Within ωB97X-D3(BJ), the transition state of the gas-phase reaction Ru(cymene) + C6H5OH → RuH(OC6H5)(cymene) (triplet path; second reactant: a molecular model of a phenolic hydroxyl; surface modeled: an oxidised carbon mask, or a resist; cymene: p-cymene) (remark: another of the model's groups binds in the highest saddle, which may lie too low) is found to have a net spin population on the first reactant's atoms of 1.32.